## Rh (Fm-3m), (1 1 1)-oriented surface, 10.9 Å thick film
DFT-PBEsol results
DOS within ~0.2 eV of EF: 1.549 states/eV per atom

## HgZnSeTe (R3m), (11-20)-oriented surface, 8.8 Å thick film
PBE+D3(BJ) results
CBM depth below vacuum: 4.2 eV